Calculated properties

Within DFT (r2SCAN), Al₄Co₂O₉ [P-3c1] (temperature: 300) is found to have a lattice thermal conductivity along the most conductive direction at 300 K (BTE, r2SCAN) of 34.18 W m⁻¹ K⁻¹, an isotopically pure average lattice thermal conductivity at 300 K (r2SCAN, BTE) of 34.17 W m⁻¹ K⁻¹, a 4ph scattering rate Γ_4ph normalised by the total rate for heat-carrying modes at 300 K (BTE with r2SCAN force constants) of 2.0 %, a κ-weighted median phonon MFP (r2SCAN, BTE, 300 K) of 87.9 nm, an a-axis lattice thermal conductivity at 300 K (r2SCAN, phonon BTE) of 33.65 W m⁻¹ K⁻¹ and a κ_ph(300 K) parallel to b from the Peierls–Boltzmann equation at the r²SCAN level of 33.65 W m⁻¹ K⁻¹.

Within DFT (r2SCAN), O₆Sc₂Te [P4₂/mnm] (temperature: 300) is found to have a lattice thermal conductivity along the most conductive direction at 300 K (BTE, r2SCAN) of 19.06 W m⁻¹ K⁻¹, an isotopically pure average lattice thermal conductivity at 300 K (r2SCAN, BTE) of 18.75 W m⁻¹ K⁻¹, a 4ph scattering rate Γ_4ph normalised by the total rate for heat-carrying modes at 300 K (BTE with r2SCAN force constants) of 3.0 %, a κ-weighted median phonon MFP (r2SCAN, BTE, 300 K) of 70.8 nm, an a-axis lattice thermal conductivity at 300 K (r2SCAN, phonon BTE) of 18.23 W m⁻¹ K⁻¹ and a κ_ph(300 K) parallel to b from the Peierls–Boltzmann equation at the r²SCAN level of 18.23 W m⁻¹ K⁻¹.

Within DFT (r2SCAN), half-Heusler IrSnTa (temperature: 300) is found to have a lattice thermal conductivity along the most conductive direction at 300 K (BTE, r2SCAN) of 21.47 W m⁻¹ K⁻¹, an isotopically pure average lattice thermal conductivity at 300 K (r2SCAN, BTE) of 21.89 W m⁻¹ K⁻¹, a 4ph scattering rate Γ_4ph normalised by the total rate for heat-carrying modes at 300 K (BTE with r2SCAN force constants) of 4.7 %, a κ-weighted median phonon MFP (r2SCAN, BTE, 300 K) of 64.9 nm, an a-axis lattice thermal conductivity at 300 K (r2SCAN, phonon BTE) of 21.47 W m⁻¹ K⁻¹ and a κ_ph(300 K) parallel to b from the Peierls–Boltzmann equation at the r²SCAN level of 21.47 W m⁻¹ K⁻¹.

Within DFT (r2SCAN), Cu₃Te₄V [P-43m] (temperature: 300) is found to have a lattice thermal conductivity along the most conductive direction at 300 K (BTE, r2SCAN) of 6.45 W m⁻¹ K⁻¹, an isotopically pure average lattice thermal conductivity at 300 K (r2SCAN, BTE) of 6.59 W m⁻¹ K⁻¹, a 4ph scattering rate Γ_4ph normalised by the total rate for heat-carrying modes at 300 K (BTE with r2SCAN force constants) of 12.1 %, a κ-weighted median phonon MFP (r2SCAN, BTE, 300 K) of 101.3 nm, an a-axis lattice thermal conductivity at 300 K (r2SCAN, phonon BTE) of 6.45 W m⁻¹ K⁻¹ and a κ_ph(300 K) parallel to b from the Peierls–Boltzmann equation at the r²SCAN level of 6.45 W m⁻¹ K⁻¹.

Within DFT (r2SCAN), Sc4Ti3O12 [P-1] is found to have a lattice thermal conductivity along the most conductive direction at 300 K (BTE, r2SCAN) of 3.84 W m⁻¹ K⁻¹.

TaNiAl [F-43m] (temperature: 300) was studied in DFT (r2SCAN), where its lattice thermal conductivity along the most conductive direction at 300 K (BTE, r2SCAN) equals 40.60 W m⁻¹ K⁻¹, its isotopically pure average lattice thermal conductivity at 300 K (r2SCAN, BTE) equals 40.83 W m⁻¹ K⁻¹, its 4ph scattering rate Γ_4ph normalised by the total rate for heat-carrying modes at 300 K (BTE with r2SCAN force constants) equals 2.8 %, its κ-weighted median phonon MFP (r2SCAN, BTE, 300 K) equals 632.3 nm, its a-axis lattice thermal conductivity at 300 K (r2SCAN, phonon BTE) equals 40.60 W m⁻¹ K⁻¹ and its κ_ph(300 K) parallel to b from the Peierls–Boltzmann equation at the r²SCAN level equals 40.60 W m⁻¹ K⁻¹.

BaO₃Zn₂ [Immm] was studied in DFT (r2SCAN), where its lattice thermal conductivity along the most conductive direction at 300 K (BTE, r2SCAN) equals 4.31 W m⁻¹ K⁻¹.

antifluorite Be₂C (temperature: 300) was studied in r²SCAN+rVV10, where its lattice thermal conductivity along the most conductive direction at 300 K (BTE, r2SCAN) equals 112.60 W m⁻¹ K⁻¹, its isotopically pure average lattice thermal conductivity at 300 K (r2SCAN, BTE) equals 113.73 W m⁻¹ K⁻¹, its 4ph scattering rate Γ_4ph normalised by the total rate for heat-carrying modes at 300 K (BTE with r2SCAN force constants) equals 8.5 %, its κ-weighted median phonon MFP (r2SCAN, BTE, 300 K) equals 63.1 nm, its a-axis lattice thermal conductivity at 300 K (r2SCAN, phonon BTE) equals 112.60 W m⁻¹ K⁻¹ and its κ_ph(300 K) parallel to b from the Peierls–Boltzmann equation at the r²SCAN level equals 112.60 W m⁻¹ K⁻¹. In the lab, it shows a thermal conductivity of 20.9 W/(m K) (cubic).

Within DFT (r2SCAN), Ga₄GeRu₂Zn [P4₂/m] (temperature: 300) is found to have a lattice thermal conductivity along the most conductive direction at 300 K (BTE, r2SCAN) of 4.63 W m⁻¹ K⁻¹, an isotopically pure average lattice thermal conductivity at 300 K (r2SCAN, BTE) of 4.48 W m⁻¹ K⁻¹, a 4ph scattering rate Γ_4ph normalised by the total rate for heat-carrying modes at 300 K (BTE with r2SCAN force constants) of 7.6 %, a κ-weighted median phonon MFP (r2SCAN, BTE, 300 K) of 63.0 nm, an a-axis lattice thermal conductivity at 300 K (r2SCAN, phonon BTE) of 4.63 W m⁻¹ K⁻¹ and a κ_ph(300 K) parallel to b from the Peierls–Boltzmann equation at the r²SCAN level of 4.63 W m⁻¹ K⁻¹.

SnGeSeS [R3m] was studied in r²SCAN+rVV10, where its lattice thermal conductivity along the most conductive direction at 300 K (BTE, r2SCAN) equals 6.76 W m⁻¹ K⁻¹.

AlMgP₂Rb [P2/m] (temperature: 300) was studied in DFT (r2SCAN), where its lattice thermal conductivity along the most conductive direction at 300 K (BTE, r2SCAN) equals 6.77 W m⁻¹ K⁻¹, its isotopically pure average lattice thermal conductivity at 300 K (r2SCAN, BTE) equals 4.97 W m⁻¹ K⁻¹, its 4ph scattering rate Γ_4ph normalised by the total rate for heat-carrying modes at 300 K (BTE with r2SCAN force constants) equals 8.0 %, its κ-weighted median phonon MFP (r2SCAN, BTE, 300 K) equals 17.1 nm, its a-axis lattice thermal conductivity at 300 K (r2SCAN, phonon BTE) equals 5.51 W m⁻¹ K⁻¹ and its κ_ph(300 K) parallel to b from the Peierls–Boltzmann equation at the r²SCAN level equals 6.77 W m⁻¹ K⁻¹.

GaPSZn [R3m] (temperature: 300, grain: 20) was studied in DFT (r2SCAN), where its lattice thermal conductivity along the most conductive direction at 300 K (BTE, r2SCAN) equals 26.49 W m⁻¹ K⁻¹, its isotopically pure average lattice thermal conductivity at 300 K (r2SCAN, BTE) equals 25.56 W m⁻¹ K⁻¹, its 4ph scattering rate Γ_4ph normalised by the total rate for heat-carrying modes at 300 K (BTE with r2SCAN force constants) equals 12.4 %, its κ-weighted median phonon MFP (r2SCAN, BTE, 300 K) equals 319.9 nm, its a-axis lattice thermal conductivity at 300 K (r2SCAN, phonon BTE) equals 26.49 W m⁻¹ K⁻¹ and its κ_ph(300 K) parallel to b from the Peierls–Boltzmann equation at the r²SCAN level equals 26.49 W m⁻¹ K⁻¹.

Within DFT (r2SCAN), AlGeRe [I4mm] (temperature: 300) is found to have a lattice thermal conductivity along the most conductive direction at 300 K (BTE, r2SCAN) of 22.18 W m⁻¹ K⁻¹, an isotopically pure average lattice thermal conductivity at 300 K (r2SCAN, BTE) of 21.46 W m⁻¹ K⁻¹, a 4ph scattering rate Γ_4ph normalised by the total rate for heat-carrying modes at 300 K (BTE with r2SCAN force constants) of 4.7 %, a κ-weighted median phonon MFP (r2SCAN, BTE, 300 K) of 59.1 nm, an a-axis lattice thermal conductivity at 300 K (r2SCAN, phonon BTE) of 22.18 W m⁻¹ K⁻¹ and a κ_ph(300 K) parallel to b from the Peierls–Boltzmann equation at the r²SCAN level of 22.18 W m⁻¹ K⁻¹.

As₂Cs₅PSn [Pnma] was studied in r²SCAN+rVV10, where its lattice thermal conductivity along the most conductive direction at 300 K (BTE, r2SCAN) equals 0.31 W m⁻¹ K⁻¹.

zinc-blende AlN (temperature: 300, grain: 20) was studied in r²SCAN+rVV10, where its lattice thermal conductivity along the most conductive direction at 300 K (BTE, r2SCAN) equals 321.45 W m⁻¹ K⁻¹, its isotopically pure average lattice thermal conductivity at 300 K (r2SCAN, BTE) equals 321.81 W m⁻¹ K⁻¹, its 4ph scattering rate Γ_4ph normalised by the total rate for heat-carrying modes at 300 K (BTE with r2SCAN force constants) equals 2.0 %, its κ-weighted median phonon MFP (r2SCAN, BTE, 300 K) equals 173.3 nm, its a-axis lattice thermal conductivity at 300 K (r2SCAN, phonon BTE) equals 321.45 W m⁻¹ K⁻¹ and its κ_ph(300 K) parallel to b from the Peierls–Boltzmann equation at the r²SCAN level equals 321.45 W m⁻¹ K⁻¹. As measured, AlN (P63mc) has a thermal conductivity of 180 W/(m K) (substrate ceramic).

Within DFT (r2SCAN), Be₃₁O₃₂Zn [P-43m] (temperature: 300) is found to have a lattice thermal conductivity along the most conductive direction at 300 K (BTE, r2SCAN) of 97.55 W m⁻¹ K⁻¹, an isotopically pure average lattice thermal conductivity at 300 K (r2SCAN, BTE) of 100.51 W m⁻¹ K⁻¹, a 4ph scattering rate Γ_4ph normalised by the total rate for heat-carrying modes at 300 K (BTE with r2SCAN force constants) of 3.6 %, a κ-weighted median phonon MFP (r2SCAN, BTE, 300 K) of 65.8 nm, an a-axis lattice thermal conductivity at 300 K (r2SCAN, phonon BTE) of 97.55 W m⁻¹ K⁻¹ and a κ_ph(300 K) parallel to b from the Peierls–Boltzmann equation at the r²SCAN level of 97.55 W m⁻¹ K⁻¹.

Zn2ZrMo4N8 [P2/c] (temperature: 300) was studied in DFT (r2SCAN), where its lattice thermal conductivity along the most conductive direction at 300 K (BTE, r2SCAN) equals 13.64 W m⁻¹ K⁻¹, its isotopically pure average lattice thermal conductivity at 300 K (r2SCAN, BTE) equals 11.42 W m⁻¹ K⁻¹, its 4ph scattering rate Γ_4ph normalised by the total rate for heat-carrying modes at 300 K (BTE with r2SCAN force constants) equals 11.9 %, its κ-weighted median phonon MFP (r2SCAN, BTE, 300 K) equals 16.7 nm, its a-axis lattice thermal conductivity at 300 K (r2SCAN, phonon BTE) equals 4.72 W m⁻¹ K⁻¹ and its κ_ph(300 K) parallel to b from the Peierls–Boltzmann equation at the r²SCAN level equals 13.06 W m⁻¹ K⁻¹.

Within DFT (r2SCAN), AgGaO2 [Pna21] is found to have a lattice thermal conductivity along the most conductive direction at 300 K (BTE, r2SCAN) of 1.03 W m⁻¹ K⁻¹.

Within DFT (r2SCAN), RuSi₂ [Cmce] is found to have a lattice thermal conductivity along the most conductive direction at 300 K (BTE, r2SCAN) of 21.37 W m⁻¹ K⁻¹ and a bulk-normalised phonon thermal conductivity κ_ph/κ_ph,bulk at grain size d = 50 nm and T = 300 K (r2SCAN) of 45 %.

PtS₄Sn [P-3m1] (temperature: 300) was studied in r²SCAN+rVV10, where its lattice thermal conductivity along the most conductive direction at 300 K (BTE, r2SCAN) equals 49.31 W m⁻¹ K⁻¹, its isotopically pure average lattice thermal conductivity at 300 K (r2SCAN, BTE) equals 34.09 W m⁻¹ K⁻¹, its 4ph scattering rate Γ_4ph normalised by the total rate for heat-carrying modes at 300 K (BTE with r2SCAN force constants) equals 4.0 %, its κ-weighted median phonon MFP (r2SCAN, BTE, 300 K) equals 127.3 nm, its a-axis lattice thermal conductivity at 300 K (r2SCAN, phonon BTE) equals 49.31 W m⁻¹ K⁻¹ and its κ_ph(300 K) parallel to b from the Peierls–Boltzmann equation at the r²SCAN level equals 49.31 W m⁻¹ K⁻¹.

Within r²SCAN+rVV10, Be₂SSe [P-4m2] (temperature: 300) is found to have a lattice thermal conductivity along the most conductive direction at 300 K (BTE, r2SCAN) of 88.89 W m⁻¹ K⁻¹, an isotopically pure average lattice thermal conductivity at 300 K (r2SCAN, BTE) of 106.15 W m⁻¹ K⁻¹, a 4ph scattering rate Γ_4ph normalised by the total rate for heat-carrying modes at 300 K (BTE with r2SCAN force constants) of 4.5 %, a κ-weighted median phonon MFP (r2SCAN, BTE, 300 K) of 212.3 nm, an a-axis lattice thermal conductivity at 300 K (r2SCAN, phonon BTE) of 88.89 W m⁻¹ K⁻¹ and a κ_ph(300 K) parallel to b from the Peierls–Boltzmann equation at the r²SCAN level of 88.89 W m⁻¹ K⁻¹.

Within DFT (r2SCAN), AlWO4 [Immm] (temperature: 300) is found to have a lattice thermal conductivity along the most conductive direction at 300 K (BTE, r2SCAN) of 31.45 W m⁻¹ K⁻¹, an isotopically pure average lattice thermal conductivity at 300 K (r2SCAN, BTE) of 23.67 W m⁻¹ K⁻¹, a 4ph scattering rate Γ_4ph normalised by the total rate for heat-carrying modes at 300 K (BTE with r2SCAN force constants) of 4.0 %, a κ-weighted median phonon MFP (r2SCAN, BTE, 300 K) of 52.7 nm, an a-axis lattice thermal conductivity at 300 K (r2SCAN, phonon BTE) of 13.65 W m⁻¹ K⁻¹ and a κ_ph(300 K) parallel to b from the Peierls–Boltzmann equation at the r²SCAN level of 25.43 W m⁻¹ K⁻¹.

La₄O₁₃Si₃Yb [P6₃] (temperature: 300) was studied in DFT (r2SCAN), where its lattice thermal conductivity along the most conductive direction at 300 K (BTE, r2SCAN) equals 1.76 W m⁻¹ K⁻¹, its isotopically pure average lattice thermal conductivity at 300 K (r2SCAN, BTE) equals 1.47 W m⁻¹ K⁻¹, its 4ph scattering rate Γ_4ph normalised by the total rate for heat-carrying modes at 300 K (BTE with r2SCAN force constants) equals 21.8 %, its κ-weighted median phonon MFP (r2SCAN, BTE, 300 K) equals 22.3 nm, its a-axis lattice thermal conductivity at 300 K (r2SCAN, phonon BTE) equals 1.31 W m⁻¹ K⁻¹ and its κ_ph(300 K) parallel to b from the Peierls–Boltzmann equation at the r²SCAN level equals 1.31 W m⁻¹ K⁻¹.

Within DFT (r2SCAN), Cs2Li2HfO4 [C2/m] (temperature: 300) is found to have a lattice thermal conductivity along the most conductive direction at 300 K (BTE, r2SCAN) of 0.86 W m⁻¹ K⁻¹, an isotopically pure average lattice thermal conductivity at 300 K (r2SCAN, BTE) of 0.77 W m⁻¹ K⁻¹, a 4ph scattering rate Γ_4ph normalised by the total rate for heat-carrying modes at 300 K (BTE with r2SCAN force constants) of 24.0 %, a κ-weighted median phonon MFP (r2SCAN, BTE, 300 K) of 1.6 nm, an a-axis lattice thermal conductivity at 300 K (r2SCAN, phonon BTE) of 0.73 W m⁻¹ K⁻¹ and a κ_ph(300 K) parallel to b from the Peierls–Boltzmann equation at the r²SCAN level of 0.86 W m⁻¹ K⁻¹.

Within r²SCAN+rVV10, W2TeSe3 [P3m1] (temperature: 300) is found to have a lattice thermal conductivity along the most conductive direction at 300 K (BTE, r2SCAN) of 42.30 W m⁻¹ K⁻¹, an isotopically pure average lattice thermal conductivity at 300 K (r2SCAN, BTE) of 30.47 W m⁻¹ K⁻¹, a 4ph scattering rate Γ_4ph normalised by the total rate for heat-carrying modes at 300 K (BTE with r2SCAN force constants) of 2.3 %, a κ-weighted median phonon MFP (r2SCAN, BTE, 300 K) of 126.8 nm, an a-axis lattice thermal conductivity at 300 K (r2SCAN, phonon BTE) of 42.30 W m⁻¹ K⁻¹ and a κ_ph(300 K) parallel to b from the Peierls–Boltzmann equation at the r²SCAN level of 42.30 W m⁻¹ K⁻¹.

GeHfO₄ [I4₁/a] (temperature: 300) was studied in DFT (r2SCAN), where its lattice thermal conductivity along the most conductive direction at 300 K (BTE, r2SCAN) equals 13.76 W m⁻¹ K⁻¹, its isotopically pure average lattice thermal conductivity at 300 K (r2SCAN, BTE) equals 12.51 W m⁻¹ K⁻¹, its 4ph scattering rate Γ_4ph normalised by the total rate for heat-carrying modes at 300 K (BTE with r2SCAN force constants) equals 2.0 %, its κ-weighted median phonon MFP (r2SCAN, BTE, 300 K) equals 57.5 nm, its a-axis lattice thermal conductivity at 300 K (r2SCAN, phonon BTE) equals 13.76 W m⁻¹ K⁻¹ and its κ_ph(300 K) parallel to b from the Peierls–Boltzmann equation at the r²SCAN level equals 13.76 W m⁻¹ K⁻¹.

AlLaO₆Te [P312] (temperature: 300) was studied in DFT (r2SCAN), where its lattice thermal conductivity along the most conductive direction at 300 K (BTE, r2SCAN) equals 8.81 W m⁻¹ K⁻¹, its isotopically pure average lattice thermal conductivity at 300 K (r2SCAN, BTE) equals 8.32 W m⁻¹ K⁻¹, its 4ph scattering rate Γ_4ph normalised by the total rate for heat-carrying modes at 300 K (BTE with r2SCAN force constants) equals 4.0 %, its κ-weighted median phonon MFP (r2SCAN, BTE, 300 K) equals 29.9 nm, its a-axis lattice thermal conductivity at 300 K (r2SCAN, phonon BTE) equals 8.81 W m⁻¹ K⁻¹ and its κ_ph(300 K) parallel to b from the Peierls–Boltzmann equation at the r²SCAN level equals 8.81 W m⁻¹ K⁻¹.

Within DFT (r2SCAN), Ti3Sn7O20 [Cmmm] is found to have a lattice thermal conductivity along the most conductive direction at 300 K (BTE, r2SCAN) of 18.60 W m⁻¹ K⁻¹.

Within DFT (r2SCAN), ZnBPO [R3m] (temperature: 300, grain: 20) is found to have a lattice thermal conductivity along the most conductive direction at 300 K (BTE, r2SCAN) of 29.72 W m⁻¹ K⁻¹, an isotopically pure average lattice thermal conductivity at 300 K (r2SCAN, BTE) of 30.27 W m⁻¹ K⁻¹, a 4ph scattering rate Γ_4ph normalised by the total rate for heat-carrying modes at 300 K (BTE with r2SCAN force constants) of 5.9 %, a κ-weighted median phonon MFP (r2SCAN, BTE, 300 K) of 157.9 nm, an a-axis lattice thermal conductivity at 300 K (r2SCAN, phonon BTE) of 29.72 W m⁻¹ K⁻¹ and a κ_ph(300 K) parallel to b from the Peierls–Boltzmann equation at the r²SCAN level of 29.72 W m⁻¹ K⁻¹.

Within r²SCAN+rVV10, GeIn₂S [I-42d] is found to have a lattice thermal conductivity along the most conductive direction at 300 K (BTE, r2SCAN) of 8.55 W m⁻¹ K⁻¹.

Within DFT (r2SCAN), Ca₂MgS₃ [P-3m1] (temperature: 300, grain: 20) is found to have a lattice thermal conductivity along the most conductive direction at 300 K (BTE, r2SCAN) of 10.12 W m⁻¹ K⁻¹, an isotopically pure average lattice thermal conductivity at 300 K (r2SCAN, BTE) of 9.11 W m⁻¹ K⁻¹, a 4ph scattering rate Γ_4ph normalised by the total rate for heat-carrying modes at 300 K (BTE with r2SCAN force constants) of 18.7 %, a κ-weighted median phonon MFP (r2SCAN, BTE, 300 K) of 16.0 nm, an a-axis lattice thermal conductivity at 300 K (r2SCAN, phonon BTE) of 8.22 W m⁻¹ K⁻¹ and a κ_ph(300 K) parallel to b from the Peierls–Boltzmann equation at the r²SCAN level of 8.22 W m⁻¹ K⁻¹.

Within DFT (r2SCAN), scheelite-type O₄PbW is found to have a lattice thermal conductivity along the most conductive direction at 300 K (BTE, r2SCAN) of 1.48 W m⁻¹ K⁻¹.